Simulation summary

r²SCAN with spin–orbit coupling run on HfTiO4 in Cmmm, no. 65 finished: SOC-induced valence-band spin splitting = 0.00 meV, α (VB spin splitting) = 0.00 eV Å, conduction-band spin splitting Δc = 0.00 meV, spin-splitting parameter α of the conduction band = 0.00 eV Å
r²SCAN with spin–orbit coupling run on CaAl2C2 in P-3m1, no. 164 finished: SOC-induced valence-band spin splitting = 0.00 meV, α (VB spin splitting) = 0.00 eV Å, conduction-band spin splitting Δc = 0.00 meV, spin-splitting parameter α of the conduction band = 0.00 eV Å
r²SCAN with spin–orbit coupling run on YAlH6 in R-3m, no. 166 finished: SOC-induced valence-band spin splitting = 0.00 meV, α (VB spin splitting) = 0.00 eV Å, conduction-band spin splitting Δc = 0.00 meV, spin-splitting parameter α of the conduction band = 0.00 eV Å
r²SCAN with spin–orbit coupling run on Zn2PtBr8 in C2/m, no. 12 finished: SOC-induced valence-band spin splitting = 0.00 meV, α (VB spin splitting) = 0.00 eV Å, conduction-band spin splitting Δc = 0.00 meV, spin-splitting parameter α of the conduction band = 0.00 eV Å
r²SCAN with spin–orbit coupling run on Cs2Hg(CO3)2 in C2/m, no. 12 finished: SOC-induced valence-band spin splitting = 0.00 meV, α (VB spin splitting) = 0.00 eV Å, conduction-band spin splitting Δc = 0.00 meV, spin-splitting parameter α of the conduction band = 0.00 eV Å
r²SCAN with spin–orbit coupling run on Ba2HfTiO6 in P4mm finished: SOC-induced valence-band spin splitting = 0.00 meV, conduction-band spin splitting Δc = 0.00 meV
r²SCAN with spin–orbit coupling run on C6H5BKN3 in P-1, no. 2 finished: SOC-induced valence-band spin splitting = 0.00 meV, α (VB spin splitting) = 0.00 eV Å, conduction-band spin splitting Δc = 0.00 meV, spin-splitting parameter α of the conduction band = 0.00 eV Å
r²SCAN with spin–orbit coupling run on RbTl(BF4)2 in R-3m, no. 166 finished: SOC-induced valence-band spin splitting = 0.00 meV, α (VB spin splitting) = 0.00 eV Å, conduction-band spin splitting Δc = 0.00 meV, spin-splitting parameter α of the conduction band = 0.00 eV Å
r²SCAN with spin–orbit coupling run on K2NaPaSe4 in P2/m, no. 10 finished: SOC-induced valence-band spin splitting = 0.00 meV, α (VB spin splitting) = 0.00 eV Å, conduction-band spin splitting Δc = 0.00 meV, spin-splitting parameter α of the conduction band = 0.00 eV Å
r²SCAN with spin–orbit coupling run on C22H20Ag2F6N4O6S2 in P-1 finished: SOC-induced valence-band spin splitting = 0.00 meV, α (VB spin splitting) = 0.00 eV Å, conduction-band spin splitting Δc = 0.00 meV, spin-splitting parameter α of the conduction band = 0.00 eV Å
r²SCAN with spin–orbit coupling run on CaUMo4O16 in P2/c finished: SOC-induced valence-band spin splitting = 0.00 meV, α (VB spin splitting) = 0.00 eV Å, conduction-band spin splitting Δc = 0.00 meV, spin-splitting parameter α of the conduction band = 0.00 eV Å
r²SCAN with spin–orbit coupling run on C3H10ClN3S in P-1, no. 2 finished: SOC-induced valence-band spin splitting = 0.00 meV, α (VB spin splitting) = 0.00 eV Å, conduction-band spin splitting Δc = 0.00 meV, spin-splitting parameter α of the conduction band = 0.00 eV Å